DFT results

According to PBEsol, InAl2P3 (Imm2) (at 3 GPa) (remark: without LO-TO splitting) has a top zone-centre optical mode of 460 cm-1.
At the SevenNet-0 (machine-learned potential) level, Cd3Mg2Se3Te2 (R3m) (-3.6% uniaxial strain along [0001]) (remark: without LO-TO splitting) shows a top zone-centre optical mode of 286 cm-1.
At the r2SCAN+rVV10 level, BaSr2I6 (R-3m) shows a heat of formation of -2.22 eV atom⁻¹.
At the r2SCAN level, GaTlMg2Li2O6 (C2) (+0.75% biaxial strain in the (001) plane) (remark: without LO-TO splitting) shows a top zone-centre optical mode of 590 cm-1.
At the PBEsol level, AlPSe4 (I-4) shows a softest optical mode frequency at q = 0 (negative if unstable) of 55.51 cm-1, a direction-averaged optical dielectric constant of 7.310 and a direction-averaged n(0) of 2.704.
According to SevenNet-0 (machine-learned potential), Tl2Se (P-3m1) (remark: doubtful: it relaxed to a cell whose proportions differ from the given one's by over 8%; without LO-TO splitting) has a top zone-centre optical mode of 119 cm-1.
At the PBEsol level, PdF3 (R-3c) shows a softest optical mode frequency at q = 0 (negative if unstable) of 110.7 cm-1.
At the PBEsol level, Sc2C (Fd-3m) shows a Poisson's ratio νH in the Hill approximation of 0.253, a vL (polycrystal) of 6.876 km/s, a shear sound speed (polycrystalline) of 3.955 km/s and a Debye temperature ΘD from the average sound velocity of 506.3 K.
At the PET-MAD-S 1.6 (machine-learned potential) level, Zn2Hg3STe4 (Cm) (remark: without LO-TO splitting) shows a top zone-centre optical mode of 283 cm-1.
At the PBEsol level, BaSrCdAs2 (Cmc21) (-2% biaxial strain in the (001) plane) shows an average volume per atom of 28.9 Å³ per atom.
According to PBEsol, MoZr5 (C2/m) (+2.4% biaxial strain in the (001) plane) has an average volume per atom of 21.3 Å³ per atom.
At the r2SCAN+rVV10 level, GaBr2I (P-1) shows a direction-averaged hole mass mh (harmonic mean) of 0.908 m₀.
At the PET-MAD-S 1.6 (machine-learned potential) level, Zn2Ge2P3Sb (C2) (-2.4% uniaxial strain along [010]) (remark: without LO-TO splitting) shows a top zone-centre optical mode of 360 cm-1.
At the BEEF-vdW level, 3R-TaSe2 (remark: without LO-TO splitting) shows a top zone-centre optical mode of 246 cm-1.
At the r2SCAN+D4 level, Cd2SSe (I-42d) shows a heat of formation of -0.80 eV atom⁻¹.
At the r2SCAN level, Ba2Cu2In (Immm) (on the lattice of Ba2Ag2In) shows a computed energy gap of 0.00 eV.